Q: What does DFT (r2SCAN) give for In-doped GaN (P63mc, 1.39% of Ga sites substituted, 6.1×10²⁰ cm⁻³) (periodic array of neutral dopants, at the undoped r2SCAN lattice, no spin-orbit coupling) (remark: not checked against measurements)?
A: The conduction electron group velocity as a fraction of the undoped band's at the filling level for one electron per dopant atom, corrected for folding by the dopant superlattice is 0.99, the fraction of spectral weight remaining in the unfolded conduction band at the one-electron-per-dopant filling level is 99 %, the relative In weight in conduction-band states at the one-electron-per-dopant filling level is 1.6 % and the contribution of the replaced host atom to the conduction band before doping, at the Fermi level for one electron per dopant is 0.5 %.

Task: estimate the rev-vdW-DF2 result for the reaction Mo((CH3)3CN)2(N(CH3)2)2* → Mo((CH3)3CN)(N(CH3)2)2* + (CH3)3CN* on Si-terminated tetragonal MoSi2(112) precovered with 4.8 H per nm² (1.65 nm² cell) (remark: this method missed its lab check on clean surfaces' barriers).
Answer: E_TS − E_IS, with the adsorbed reactant as initial state 1.62 eV and E_TS relative to the gas-phase reactant -1.23 eV

Task: estimate the hybrid DFT (HSE06) result for O_i point defect near the interface of a-HfO₂ on a-InGaZnO₄ (4.5 Å into the amorphous InGaZnO4 from interface 2, bonded to 2 O at charge +2, bonded to 1 In + 2 Zn at charge -2) (remark: one site in one model; its depth differs with its charge; this method missed its lab check).
Answer: isotropic O-17 hyperfine coupling constant of the atom with the largest spin density, charge state -1 -54.4 MHz

Task: estimate the HSE06 on r2SCAN+rVV10 geometries result for γ-InSe (R3m) with Cd on 6.25% of the In sites (1.1×10²¹ cm⁻³) (bulk layered crystal, periodic array of neutral dopants, site beside 3 Se and 1 In (in its layer's lower half, along z), at the undoped r2SCAN+rVV10 lattice, site symmetry 3m, no spin-orbit coupling) (remark: not checked against measurements; another form is close in energy, and other methods may prefer it; unreliable, as the coarse k-mesh may polarize the carriers falsely).
Answer: VB edge exchange splitting (minority spin minus majority spin) 0.277 eV and conduction band edge spin splitting (minority minus majority) 0.023 eV

Q: What does optB86b-vdW give for 3-layer GaSe with AbbA BccB CbbC stacking (sites lettered from the bottom, anions in capitals) (remark: not checked against measurements; sensitive to the choice of valence shells)?
A: The layer-layer binding energy per vdW interface is 18.63 meV Å⁻².

Task: estimate the DFT (r2SCAN) result for a Zn atom (bonded to 4 O; 3.03 Å from the defect) at interstitial H (charge +1; as a hydroxyl; nearest metals Zn at 2.3 Å, Ga at 2.4 Å, Ga at 2.9 Å, Zn at 3.0 Å and Ga at 3.1 Å) in amorphous oxide of Ga and Zn in the atomic ratio 2:1 (remark: not checked against measurements; a learned potential made the glass; includes a lasting rearrangement of the glass; without the cell's charged background, about 0.2 eV higher per unit of positive charge; with the core hole its sign may differ).
Answer: initial-state Zn 1s core-level binding energy shift relative to the Zn average in the defect-free film 0.54 eV and Zn 1s binding energy shift without final-state effects, relative to the same atom in the absence of the defect -0.04 eV

Q: What does r2SCAN+rVV10 give for the band of the antisymmetric C-H stretch of CH3 bonded to N (the 3rd highest in wavenumber of 3 such; 3 modes per cell) at the reacting site after the step N-H* + Hf(NMe2)4 → N-Hf(NMe2)3* + HNMe2 on amorphous Si₃N₄ with 4.3 NH₂/nm² and 4.3 NH/nm² (1.2 nm² cell) (remark: such values missed their lab check in r2SCAN+rVV10; one small patch, and a learned potential made the glass; the product may have lower forms)?
A: The ω_harm (intensity-weighted mean) is 2942 cm^-1, the Morse-corrected vibrational frequency is 2813 cm^-1 and the harmonic band position after H → D exchange is 2177 cm^-1.

Task: estimate the r2SCAN+rVV10 result for the 8-formula-unit BaTiO₃ perovskite supercell with 4 Na substituted for Ba and 4 Ta for Ti (one quasi-random cell, stress-free, space group Cc) (remark: not checked against measurements).
Answer: mean bond distance around Ba 2.809 Å, minimum bond length around Ba 2.741 Å, effective co-ordination number of barium 11.9, maximum displacement d_max of Ba from its ideal site 0.08 Å, mean bond distance around Na 2.755 Å and minimum bond length around Na 2.489 Å

Q: What does HISS give for a regular Si-Si bond with added H and Cl near the interface of SiO2 on Si0.75Ge0.25(001) strained to Si (1.6 Å into the Si0.75Ge0.25 from interface 1) (remark: one site in one model; not checked against measurements)?
A: The E_bind (free H and Cl atom reference, >0 = bound), q = 0 in both initial and final states is 3.74 eV, the binding energy (positive if bound) relative to a free H atom and a free Cl atom (Fermi level at the VBM of Si0.75Ge0.25) is 3.74 eV, the binding energy (positive if bound) relative to a free H atom and a free Cl atom (Fermi level at mid-gap of Si0.75Ge0.25) is 3.74 eV and the binding energy (positive if bound) relative to a free H atom and a free Cl atom (Fermi level at the CBM of Si0.75Ge0.25) is 3.74 eV.

Q: What does r2SCAN+rVV10 give for the reaction Si-C + H2S → Si-SH + H-C of one molecule with one Si-C bond in hydrogenated amorphous silicon carbide (SiC:H) with 42% H (modelled as Si40C44H60) (at one 1.86 Å bond picked as typical, with the attacked Si bonded to 1 H and 3 C, and the leaving C to 4 Si at angles of 95°, 104° and 109° to the bond) (remark: not checked against measurements; the glass is a bond-switching model)?
A: The insertion energy of the intact molecule from the gas phase to a site beside the bond in the empty glass is 0.47 eV.

Q: What does DFT (r2SCAN) give for 2H-CdS (P6₃mc) with I substituting for 1.39% of the S, 2.8×10²⁰ cm⁻³ (periodic array of neutral dopants, at the undoped r2SCAN+rVV10 lattice, no spin-orbit coupling) (remark: not checked against measurements)?
A: The folding-corrected band slope dE/dk at the Fermi surface relative to the undoped band's is 1, the band-unfolding weight on the Fermi surface is 99 %, the relative I weight in the band's Fermi-surface states is 0.6 % and the host band weight on the substitution site before doping (at the Fermi surface) is 0.7 %.

Task: estimate the r2SCAN+rVV10//rev-vdW-DF2 result for NH₃* → NH₂* + H* on Ru(0001) precovered with 1.3 hfac nm⁻² (1.59 nm² cell, hfac: hexafluoroacetylacetonate) (remark: the same calculation in rev-vdW-DF2 missed its lab check on clean surfaces' barriers; the clean surface's cell may differ in width).
Answer: transition-state energy relative to that on the clean surface, both referenced to the gas phase -0.03 eV